[r²SCAN, from the optical spectrum] rock-salt InSe [Fm-3m]: plasma frequency of the Drude term = 6.53 eV
[r²SCAN, from the optical spectrum] Mo5Si6 [I4/mmm, #139]: plasma frequency of the Drude term = 5.61 eV
[PBEsol, from the optical spectrum] Y2NiTe6 [Amm2, #38], wavelength: 633, thickness: 10: plasma frequency of the Drude term = 5.78 eV
[r²SCAN+rVV10, from the optical spectrum] Sr2TaO4 [I4/mmm, #139]: plasma frequency of the Drude term = 3.11 eV